At the r²SCAN+rVV10 level, a B atom (bonded to 3 Cl, and to Ge of the surface) of intact adsorbed BCl3 on p(2×2) asymmetric-dimer reconstruction of clean Ge(100) (coverage 0.78 per nm²) (remark: partly dissociated, with a bond stretched by over 18%; at best metastable, as a reacted form is lower) shows a smallest bonded B–Cl distance of 1.79 angstrom, a B-Cl bond length (max) of 2.13 angstrom, a length of the B-Ge bond to the substrate of 2.11 angstrom and a height relative to the topmost heavy atom of the surface before adsorption of 1.4 angstrom.